Computed values

formula	system	theory	remark	C_Q(¹¹⁵In) [MHz]
am-InGaZnO$_{4}$	In atom (bonded to 6 O; 3.57 Å from the defect) at interstitial H (charge -1; as H on metal; nearest metals Zn at 1.6 Å, Zn at 1.7 Å, Zn at 3.0 Å, Ga at 3.1 Å and Zn at 3.2 Å)	LAK on r²SCAN geometries	such values missed their lab check, which had only other elements; a learned potential made the glass; usually not the lowest form at this charge	-158